Computed values

At the r2SCAN level, Mn-doped Σ5 (310)[001] symmetric tilt grain boundary in fcc Rh (substitutional at Rh site, 4.38 solute atoms/nm²) (remark: the solute changed the boundary's structure) shows a minimum Mn-Rh distance of 2.68 Å, a Bader charge qB of the Mn impurity of 0.95 e, a GB expansion along the plane normal, referenced to the clean GB of 0.03 Å and a m_Mn, magnetic moment of the Mn solute of 4.11 μ_B.